Formula, Symmetry, System, Theory, Result, expt.
Rb2LiInI6, Fm-3m, -, r2SCAN+rVV10, mass per unit volume 4.43 g/cm3; energy relative to competing phases 55 meV per atom; cohesive energy Ec 2.64 eV atom⁻¹, -
NaB3O5, Pnma, -, r2SCAN+rVV10, mass per unit volume 1.90 g/cm3; cohesive energy Ec 6.32 eV atom⁻¹, "(Na2O)0.25(B2O3)0.75 (alloy, amorphous): density = 2.266 g/cm³ (annealed glass, batch composition, Archimedes in kerosene)"
AcBiO2Se, Cm, non-spin-polarized, DFT (r2SCAN), mass per unit volume 8.45 g/cm3; cohesive energy Ec 5.01 eV atom⁻¹, -
SnGeF4, P21, -, r2SCAN+rVV10, mass per unit volume 4.63 g/cm3; energy relative to competing phases 50 meV per atom; cohesive energy Ec 4.16 eV atom⁻¹, -